First-principles data

monoclinic β-Ga₂O₃ (C2/m) with 2.5% of the Ga atoms replaced by Hf (9.5×10²⁰ cm⁻³), periodic array of neutral dopants, site beside 6 O, at the undoped r2SCAN lattice, no spin-orbit coupling / LAK on r²SCAN geometries (remark: the same calculation in HSE06 missed its lab check) / rigid-band electron optical mass along [100] of the dopant-free host at the same carrier concentration 0.436 m_0 / b-axis optical effective mass of the pure host with the Fermi level rigidly shifted to give the same electron density 0.425 m_0 / optical mass m*_opt normal to the ab plane (undoped host, rigid bands, same electron concentration) 0.419 m_0
amorphous InGaZnO₄, O atom (bonded to 2 In, 1 Ga and 1 Zn; 2.85 Å from the defect) at an O vacancy holding two H (charge 0; as two H on metals; the missing O was bonded to 2 In and 1 Zn; nearest metals In at 2.0 Å, In at 2.4 Å, Zn at 3.2 Å, Ga at 3.3 Å and Ga at 3.6 Å) / r²SCAN (remark: not checked against measurements; a learned potential made the glass; with the core hole its sign may differ) / O 1s binding energy shift without final-state effects, relative to the O average in the defect-free film -0.04 eV / O 1s BE shift (initial state only, same atom, defective minus pristine) 0.03 eV
α-cristobalite SiO₂(101) with 4.9 Q3 silanols (single Si-OH) per nm², reaction Hf-O-H* + HfCl4 → Hf-O-HfCl3* + HCl (next cycle's ligand exchange; following O-H* + HfCl4 → O-HfCl3* + HCl and then O-HfCl3* + H2O → O-HfCl2(OH)* + HCl and then O-HfCl2(OH)* + H2O → O-HfCl(OH)2* + HCl and then O-HfCl(OH)2* + H2O → O-Hf(OH)3* + HCl; the grafted Hf is bonded to one O and one OH of the surface), 1.63 nm² cell / HSE06-D3(BJ)//r²SCAN+rVV10 (remark: not checked against measurements) / reactant adsorption energy (negative if bound) -2.00 eV / reaction energy from separated reactants to separated products -0.76 eV / reaction energy ΔE, separated reactants → adsorbed products (before desorption) -0.81 eV / E_des of the gaseous product 0.05 eV
wurtzite-structure AlN with 16.7% of its cation sites occupied by B, (0001) film at 0% biaxial strain, one quasi-random Al40B8N48 cell / LDA (remark: the same calculation in r2SCAN+rVV10 missed its lab check) / ordinary component of the high-frequency dielectric tensor, E ⊥ c 4.60 / electronic dielectric constant along [0001] 4.80